TmBiCl6 (space group C2)
functional: r²SCAN+rVV10
me*: 5.10 m_e

Zr2Rh2BiSb (space group #6)
functional: DFT-r2SCAN
me*: 1.40 m_e

Ba3Gd2IrO9 (space group #164)
functional: DFT-r2SCAN
me*: 1.00 m_e

olivine-type Mn2SiSe4
functional: DFT-r2SCAN
me*: 0.69 m_e

Rb2KTlBr4 (space group #10)
functional: r²SCAN+rVV10
me*: 0.63 m_e

C13H21NO2 (space group #2)
functional: r²SCAN+rVV10
me*: 3.60 m_e

PbPdIO6 (space group C2)
functional: DFT-r2SCAN
me*: 2.20 m_e

C17H14N4S (space group #4)
functional: r²SCAN+rVV10
me*: 5.90 m_e

CsGdS2 (space group #166)
functional: r²SCAN+rVV10
me*: 0.53 m_e

C20H30N8O8 (space group P-1)
functional: r²SCAN+rVV10
me*: 22.00 m_e

KLiBeH4 (space group #11)
functional: DFT-r2SCAN
me*: 1.20 m_e

SrCu2F11 (space group #140)
functional: DFT-r2SCAN
me*: 3.50 m_e

K4Br2ClF (space group Imma)
functional: r²SCAN+rVV10
me*: 0.45 m_e

lutetium thiophosphate (space group #14)
functional: r²SCAN+rVV10
me*: 1.00 m_e

C7H9N2O4P (space group #2)
functional: r²SCAN+rVV10
me*: 5.50 m_e

Mg3Mo2O8(OH)2 (space group #14)
functional: DFT-r2SCAN
me*: 14.00 m_e

NaPmSe2 (space group #166)
functional: r²SCAN+rVV10
me*: 0.49 m_e

Tl3MoF7 (space group #8)
functional: r²SCAN+U
me*: 1.20 m_e

C10H10CoN4O4 (space group #14)
functional: r²SCAN+rVV10
me*: 11.00 m_e

C13H10Cl2N2O (space group #2)
functional: r²SCAN+rVV10
me*: 11.00 m_e

Na3LaEr2S6 (space group C2/m)
functional: DFT-r2SCAN
me*: 0.62 m_e

Ba2InAsTe5 (space group #36)
functional: r²SCAN+rVV10
me*: 0.46 m_e

CuZn2AsO6 (space group #15)
functional: DFT-r2SCAN
me*: 2.50 m_e

Cs2HgSnCl6 (space group #225)
functional: r²SCAN+rVV10
me*: 0.24 m_e